formula, symmetry, case, method, remark, N(E) within ~0.2 eV of EF [states/eV per atom]
(001) Ru₅PdGa₆ surface, #71, 19.1 Å thick film, HSE12s, -, 0.346
RhBi4, P4/nbm, "(110) surface, 13.3 Å film", HSE12s, doubtful, 0.408
(100) HfTaC₂ surface, #129, 6.4 Å thick film, PBEsol, -, 0.457
(10-10) MoNi₂ surface, #191, 10.5 Å thick film, r²SCAN+rVV10, -, 1.038